Simulation summary

anatase TiO2 with 1 Y for Ti and 1 Cl for O in 8 formula units, lowest arrangement found, stress-free, space group Cm, the ideal anatase cell's axes a ≤ b
functional: r2SCAN+rVV10
remark: not checked against measurements; functionals give different space groups
cell parameter a: 3.849 Å
b: 3.851 Å
lattice parameter c: 9.984 Å
V per formula unit: 36.93 Å3
maximum deviation of the cell angles from 90°: 3.3 deg

khatyrkite (copper dialuminide), Pd_Al
functional: RPBE
remark: not checked against measurements
relaxation volume ΔV_rel: -2.5 Å3
biaxial strain coefficient of the formation energy, (001) plane, tensile strain positive: -36 meV/%
dE_f/dε (uniaxial stress ∥ [100], tensile ε > 0): -11 meV/%

monoclinic ZrO2 (P21/c), interstitial C, charge +1, spin 1/2, about C1 symmetry, nucleus: Zr with 7 O at 2.08 to 2.24 Å and 1 C at 2.39 Å, 2.39 Å from the atom with the most spin
functional: HSE06
remark: this charge is never the stable one; the isotropic part lacks core polarization
⁹¹Zr dipolar hyperfine term T (A∥ = a_iso + 2T): -5.65 MHz

SiC (4H polytype, (0001) surface, one H bound to each top Si), reaction Si-H* + MoO2Cl2 → Si-Cl* + MoHO2Cl, A = 0.98 nm² per cell
functional: optB88-vdW//r2SCAN+rVV10
remark: not checked against measurements; on the hexagonally stacked one of this polytype's two terraces
ΔE, separated reactants → adsorbed products: 0.08 eV
overall reaction energy, separated reactants to separated products: 0.40 eV
product desorption energy: 0.32 eV

β-gallium(III) oxide (C2/m), Ta_Ga, octahedral Ga site, +2 charge state, free-carrier scattering neglected, defect concentration 1×10²⁰ cm⁻³
functional: PBEsol (partly with r2SCAN force constants) + T-matrix and Boltzmann transport
remark: the same calculation in r2SCAN missed its lab check on dopants that give free carriers; the defect's scattering is probably a little low
mode-averaged phonon-defect scattering rate at ν = 1.5 THz: 9.5 ns⁻¹
mode-averaged phonon-defect scattering rate at ν = 2 THz: 100 ns⁻¹
mode-averaged phonon-defect scattering rate at ν = 3 THz: 150 ns⁻¹
mode-averaged phonon-defect scattering rate at ν = 4 THz: 88 ns⁻¹
mode-averaged phonon-defect scattering rate at ν = 6 THz: 86 ns⁻¹

zircon-type hafnium silicate, (N_O + N_O) complex, charge 0, atom: Hf with 2 N at 2.06 to 2.23 Å and 6 O at 2.08 to 2.40 Å, 2.1 Å from the defect
functional: r²SCAN
ground-state q_Bader(Hf): 2.61 e
defect-induced change in the Bader charge on hafnium: -0.13 e

F_O in amorphous In-Ga-Zn-O (In:Ga:Zn = 1:1:2), site: O, original bonds: O–Ga 1.86 Å, O–Ga 1.88 Å, O–Zn 1.99 Å
functional: DD-PBE0
remark: a learned potential made the glass; not checked against measurements; one site in one model
V_O filling energy per ½F₂ (charge 0 vacant, +1 occupied, εF at the CBM, negative if energy is released): -4.08 eV
V_O filling energy per ½F₂ (charge +2 vacant, +1 occupied, εF at the CBM, negative if energy is released): -5.61 eV

boron-doped amorphous silica (4 B per 15 Si, Si₃₀B₈O₇₂ supercell), reaction B-O + NH3 → B-NH2 + H-O of one molecule with one B-O bond, one site chosen for a low-lying TS, bond length 1.36 Å, attacked B neighbors: 3 O, leaving O neighbors: 1 B + 1 Si, B–O–Si angle: 141°
functional: PBE0-D3(BJ) on r2SCAN+rVV10 geometries
remark: the glass is a bond-switching model
calculated Eg(Γ) before the molecule arrives: 8.24 eV
calculated Γ-point electronic gap of the cell in the initial state (molecule in place, not yet reacted): 7.73 eV
calculated Γ-point band gap of the cell at the transition state: 7.33 eV
calculated band gap Eg of the simulation cell (Γ point, product): 7.43 eV

the gas-phase reaction Mo(MeCp)(CO)2(NO) + Si(NH2)4 → Mo(NH2)(CO)2(NO) + Si(NH2)3(cyclo[C(CH3)CHCHCHCH]), second reactant: a molecular model of an amino group; surface modeled: silicon nitride
functional: transition-state theory with Eckart tunneling on r2SCAN-D4//ωB97X-D3(BJ)
remark: not checked against measurements; in ωB97M-V at 300 °C it's limited by the products' separation, so only an upper bound; another of the model's groups binds in the highest saddle, which may lie too low
log10 of the high-pressure-limit rate constant (cm³ molecule⁻¹ s⁻¹) at 100 °C: -43.3
log10 of the high-pressure-limit rate constant (cm³ molecule⁻¹ s⁻¹) at 200 °C: -35.6
log10 of the high-pressure-limit rate constant (cm³ molecule⁻¹ s⁻¹) at 300 °C: -31.3
log10 of the high-pressure-limit rate constant (cm³ molecule⁻¹ s⁻¹) at 400 °C: -29.1

single Co adatom on 1 ML pseudomorphic Au/Ru(0001)
functional: r2SCAN+rVV10
remark: the added element's arrangement is assumed
nearest-neighbor Au distance at the saddle point of the minimum-barrier hop: 2.51 Å
height h at the TS of the most favorable hop, above the top atom of the clean surface: 1.99 Å
Bader charge in the transition state (TS) of the easiest hop: 0.46 e
Hirshfeld spin moment (absolute value) of the diffusing adatom at the top of the lowest hopping barrier: 2.18 μ_B

the gas-phase reaction SeH(NCO) → SeH + NCO
functional: a collision-limit estimate on ωB97M-V//PBE0-D3(BJ)
remark: not checked against measurements
log10(k∞,max/s⁻¹) at 200 °C: -9.6
log10(k∞,max/s⁻¹) at 300 °C: -5.0
log10(k∞,max/s⁻¹) at 400 °C: -1.7

fully CH₃-capped Si(111) (1:1 ratio of CH₃ to top-layer Si), etch step (*Si)3Si(CH3) + HF(g) + H2O(g) → (*Si)2SiF(CH3) + *SiH + H2O(g) (HF breaking the Si-Si back bond, with H2O as the proton's relay), simulation cell of 1.15 nm²
functional: r2SCAN+rVV10
remark: its k-points omit Γ, so the gap may be too wide
vacuum-referenced highest occupied eigenvalue of the slab prior to the step: -4.09 eV
E_LUMO − E_vac of the slab before reaction: -2.71 eV
vacuum-referenced energy of the slab's highest occupied state after reaction and desorption of any volatile product: -4.23 eV

Mo on W's site beside a vacancy of S in free-standing monolayer 2H-WS2
functional: rev-vdW-DF2
remark: not checked against measurements
binding energy for neutral defects (positive means attraction): 0.00 eV

[Zr(C₄H₃O₆)(OH)(H₂O)₄] (solvent: water), dodecahedral, singlet, ligand bound by 1 alcohol O and 2 carboxyl O, protonated at alcohol O; ligand, in any protonation state: L-tartrate
functional: ωB97M-V/SMD//B3LYP-D4 with 12 explicit outer waters
net IAO charge on the outer-sphere waters: 0.07 e

m-hafnia, Ba_Hf, at the chemical-potential limit giving the lowest formation energy, Δμ(Ba) = -5.74 eV, Δμ(Hf) = -9.21 eV (elemental references)
functional: r2SCAN with HSE06 band edges
remark: not converged with the cell's size; not checked against measurements
defect formation energy at the valence band maximum (q = +2): 5.48 eV
defect formation energy at the valence band maximum (q = 0): 6.46 eV
defect formation energy at the valence band maximum (q = -2): 8.87 eV
formation energy for EF in the middle of the band gap: 3.19 eV

one N atom filling a single Rh vacancy 0.2 Å beneath the Al/Rh-terminated (110) facet of RhAl, N does not stay on-site when relaxed
functional: rev-vdW-DF2
remark: metastable, as the impurity lies lower away from the site
vertical position of N above the clean surface's outermost atoms: 0.02 Å
displacement Δr of N from its nominal lattice site: 1.32 Å
nearest-neighbor N–Al distance: 1.94 Å
nearest-neighbor N–Rh distance: 2.06 Å
partial charge on N from Bader analysis: -1.89 e
maximum host-atom displacement Δr_max: 0.38 Å